{"formula": "amorphous In-Ga-Zn oxide (In:Ga:Zn = 4:1:1)", "case": "Zn atom (bonded to 4 O; 3.10 Å from the defect) at an O vacancy holding one H (charge -1; as H on metal; the missing O was bonded to 1 In and 2 Ga; nearest metals Ga at 1.6 Å, In at 1.7 Å, Ga at 2.1 Å, In at 3.5 Å and In at 3.6 Å)", "xc": "HSE06 on r²SCAN geometries", "remark": "such values missed their lab check; a learned potential made the glass; it may ionize in a larger cell; metals trap two of the electrons, and in HSE06 such forms are almost never as stable as charge +1; the sign means little, as η is near 1", "quadrupole coupling C_Q of ⁶⁷Zn [MHz]": -22.2}
{"formula": "gaseous AlH(AsH3)", "case": "name: (arsine)hydridoaluminium", "xc": "binary-encounter-Bethe (BEB) theory on G0W0 levels//ωB97X-D3(BJ)", "remark": "not checked against measurements", "electron-impact ionization rate coefficient (Maxwellian electrons, kT = 2 eV) [m³/s]": 1.3e-15, "electron-impact ionization rate coefficient (Maxwellian electrons, kT = 3 eV) [m³/s]": 6.7e-15, "electron-impact ionization rate coefficient (Maxwellian electrons, kT = 5 eV) [m³/s]": 2.9e-14, "electron-impact ionization rate coefficient (Maxwellian electrons, kT = 10 eV) [m³/s]": 1.1e-13}
{"formula": "bare Mo(110)", "case": "surface Mo atom (bonded to H and 10 Mo, and to C of the adsorbate; level with the adsorbate-free surface's top heavy atom) beside intact adsorbed HCHO, coverage 0.89 per nm²", "xc": "r²SCAN+rVV10", "bond length Mo-H [Å]": 2.08, "shortest bond length Mo-Mo [Å]": 2.64, "longest bond length Mo-Mo [Å]": 3.27, "bond length Mo-C (to the adsorbate) [Å]": 2.27}
{"formula": "zinc blende AlAs", "case": "Al-site vacancy, μ_tot(q = -2) = 1 μB, μ_tot(q = -3) = 0 μB", "xc": "r2SCAN", "remark": "the carrier changes its orbital on the way; from an extrapolated curve; such barriers missed their lab check, and real ones can be far lower", "Marcus capture barrier (electron capture at charge -2) [eV]": 0.11, "Marcus capture barrier (hole capture at charge -3) [eV]": 0.75}